Computed values

elemental silicon, N_Si–Pt_Si pair, charge 0, spin 1/2, about C1 symmetry, nucleus: Si with 4 Si at 2.35 to 2.38 Å, 3.81 Å from the atom with the most spin | HSE06 (remark: this charge is never the stable one) | net spin on the atom (in its Voronoi cell) 0.039 electrons | net s spin on the atom (in its PAW sphere) 0.004 electrons | net p spin on the atom (in its PAW sphere) 0.011 electrons | net d spin on the atom (in its PAW sphere) 0.002 electrons